First-principles data

With HSE06, we obtain for magnesium replacing indium (MgIn) in InAl4P5 (Cm, #8) (on 1 of 5 sublattice sites) (remark: doubtful: it includes the strain energy of another functional's geometry) an energy of substitution of 0.74 eV. With PBEsol, we obtain for lead replacing gallium (PbGa) (site 3 of 3) in Ba2MgGa4Al3 (C222, #21) (on 1 of 12 sublattice sites) an energy of substitution of 0.27 eV. Calculations on chlorine replacing nitrogen (ClN) in TaMoN (P4/nmm, #129) (on 1 of 8 sublattice sites) with r2SCAN yield an energy of substitution of 5.47 eV. With optB86b-vdW, we obtain for titanium replacing silicon (TiSi) in thortveitite (scandium pyrosilicate) (C2/m, #12) (on 1 of 8 sublattice sites) (remark: doubtful: it includes the strain energy of another functional's geometry) an energy of substitution of -0.44 eV.